the Mo(110)/w-Al0.67Sc0.33N(0001)/Mo(110) capacitor in short circuit (8 cation planes thick, ordered alloy with zigzag chains of the rarer cation, bcc Mo strained to fit the film, abrupt single-domain model, with 2/3 N added for each outermost cation at its top interface, polarized away from the top interface) was studied in r²SCAN+rVV10 (remark: not checked against measurements; an electrode reconstructed), where its top-interface CBO shift from the stoichiometric-interface value equals 0.72 eV.
NH3* + F* → NH2* + HF* on the Si-terminated IrSi(011) surface (b < a < c) was studied in harmonic transition-state theory on rev-vdW-DF2 (remark: this method missed its lab check on barriers; no saddle was found on the path), where its 200 °C forward rate constant per site at unit coverages, log10(k/s⁻¹) equals -2.9, its 300 °C forward rate constant per site at unit coverages, log10(k/s⁻¹) equals -0.2 and its 400 °C forward rate constant per site at unit coverages, log10(k/s⁻¹) equals 1.7.
Within B2GP-PLYP-D3(BJ)//ωB97X-D3(BJ), the reaction TiBr(g) → Ti(g) + Br(g) (remark: not checked against measurements; includes a large, rough spin-orbit shift; a ground state's spin is unsure) is found to have a D_0 of 3.66 eV.
Within B3LYP-D4/C-PCM with no outer waters, [Pb(C6H4O2)(H2O)2] in aqueous solution (distorted seesaw, singlet, ligand bound by 2 phenolic O; ligand, in any protonation state: catecholate) is found to have a harmonic wavenumber of the highest-frequency mode of 3833 cm^-1.
Within r²SCAN with semicore states, an O atom (bonded to 2 In and 2 Ga at 2.00 to 2.21 Å) in In-Ga-O in the amorphous phase (In:Ga at. ratio 1:1) (defect-free, quenched sample 2) (remark: such values missed their lab check; a learned potential made the glass; the sign means little, as η is near 1) is found to have a ¹⁷O quadrupole coupling constant (C_Q) of 2.46 MHz.
Oxygen trapped by the carbon vacancy in Ti2AlC in P63/mmc was studied in DFT (r2SCAN) (remark: not checked against measurements), where its log10 of the vacancy concentration per host atom required to trap 50% of the O at 100 °C equals -40.5, its log10 of the vacancy concentration per host atom required to trap 50% of the O at 400 °C equals -22.7 and its log10 of the vacancy concentration per host atom required to trap 50% of the O at 800 °C equals -14.4.
Within DFT (r2SCAN), an O atom (bonded to 2 Ga and 1 Zn; 3.98 Å from the defect) at an O vacancy (charge 0; the missing O was bonded to 1 In, 1 Ga and 2 Zn; nearest metals Ga at 1.7 Å, In at 1.9 Å, Zn at 2.4 Å, Zn at 2.9 Å and Zn at 2.9 Å) in amorphous InGaZnO_x (In/Ga/Zn molar ratio 3/1/2) (remark: such values missed their lab check; a learned potential made the glass; includes a lasting rearrangement of the glass) is found to have a ¹⁷O quadrupole coupling constant (C_Q) of 5.59 MHz and an EFG tensor asymmetry of 0.44.
Within r²SCAN+rVV10, one He atom in reduced-density amorphous SiO2 (at one cell's lowest site, centred 3.08 Å from the nearest atom of the undisturbed glass, closest contact He to O 3.09 Å, at rest) (remark: the glass is a bond-switching model) is found to have a Bader topological charge of He of 0.00 e, a maximum host-atom displacement of 0.01 Å and a strain energy of the glass network of 0.00 eV.
A defect pair of substitutional Al on the Zn site and a Zn vacancy defect (Al_Zn–Vac_Zn) in InGaZnO4 in P2/m (Ga and Zn ordered in rows, charge 0, spin 1/2, about C1 symmetry, nucleus: In with 6 O at 2.10 to 2.28 Å, 4.62 Å from the atom with the most spin) was studied in PBEsol on HSE06 geometries (remark: this charge is never the stable one; the isotropic part lacks core polarization), where its indium-115 isotropic HFC constant equals -45.9 MHz and its b(¹¹⁵In) (A∥ = a + 2b) equals 1.29 MHz.
Within transition-state theory on ωB97M-V//r²SCAN+rVV10, the reaction Ru(tmm)(CO)3 → Ru(tmm)(CO)2* + CO (Ru(tmm)(CO)3 = tricarbonyl(trimethylenemethane)ruthenium) at a full inhibitor layer of butylphosphonic acid (bound by BuPO3H2 + OH* → PC4H10O3* + H2O; 3.3 per nm²) on amorphous HfO2 surface with an OH density of 6.7 nm⁻² (1.19 nm² cell, gas at 10 Pa) (remark: not checked against measurements; a higher saddle may lie on the way; an unconfirmed saddle; an upper limit; assumes that the by-product leaves freely; one patch of a glass that a learned potential made; the final products' energy is unknown; with estimated vibrations) is found to have a log10 of the site-normalized net reaction rate in s⁻¹ at 150 °C, with competing channels neglected of -29.9, a log10 of the site-normalized net reaction rate in s⁻¹ at 250 °C, with competing channels neglected of -24.3 and a log10 of the site-normalized net reaction rate in s⁻¹ at 350 °C, with competing channels neglected of -20.5.
Substitutional S on the C site (S_C) in 4H-SiC in P63mc (4H polytype, hexagonal (h) C site, charge +2, no free-carrier scattering, averaged over directions) was studied in HSE06 (partly with r²SCAN force constants) + T-matrix and Boltzmann transport (remark: the same calculation in r2SCAN missed its lab check on dopants that give free carriers; the defect's scattering is probably a little low), where its critical defect density nc for a 10% loss of lattice thermal conductivity (LTC) at 300 K equals 1.1e+19 cm⁻³ and its critical defect density nc for a 50% loss of lattice thermal conductivity (LTC) at 300 K equals 2.6e+20 cm⁻³.
a 5-layer stack of MoS2 in AbA BaB CbC BaB AbA stacking (sites lettered from the bottom, anions in capitals) was studied in rev-vdW-DF2 (remark: not checked against measurements), where its ΔV (electrostatic potential averaged over atomic sites, layer 2 − layer 1, counted from the bottom) equals 10.3 mV, its ΔV (electrostatic potential averaged over atomic sites, layer 3 − layer 2, counted from the bottom) equals 62.3 mV, its ΔV (electrostatic potential averaged over atomic sites, layer 4 − layer 3, counted from the bottom) equals -62.3 mV and its ΔV (electrostatic potential averaged over atomic sites, layer 5 − layer 4, counted from the bottom) equals -10.3 mV.